First-principles data

- N_O with added H near the a-HfO2/a-In2O3 interface, d_int = 0.6 Å (in a-In2O3, from interface #1): HSE (remark: one site in one model; the glass itself may hold the carrier; the passivant doesn't stay bonded at the defect; includes a wider rearrangement of the stack; an unsure charge correction; its depth differs with its charge; this method missed its lab check) defect level (+6/0) above EV of a-In2O3 1.98 eV